Computed values

Formula & Space group & Case & Theory & Average electron effective mass [m_0] \\
\hline
MgHg2ZnTe4 & #25 & -2% uniaxial strain along [001] & r2SCAN & 0.07 \\